First-principles data

With r2SCAN, we obtain for an ordered alloy with Cr substituting for 1 of 16 Ru atoms in ruthenium [No. 194] (neutral Ru$_{15}$Cr supercell, space group P$\bar{6}$m2) (remark: good to about 1 Å³) a volume change per Cr atom relative to the pure host of -0.7 Å^3.